compound	space group	method	magnitude of the La quadrupole coupling constant [MHz]	highest ν<sub>NQR</sub>(La) [MHz]	EFG V<sub>zz</sub> (Mn) [×10²¹ V/m²]	electric field gradient asymmetry η at the manganese nucleus	magnitude of the Mn quadrupole coupling constant [MHz]	highest ν<sub>NQR</sub>(Mn) [MHz]
WMnLaRbO<sub>6</sub>	P2<sub>1</sub>, monoclinic	r²SCAN+U	48.0	10.2	-0.64	0.89	5.08	1.37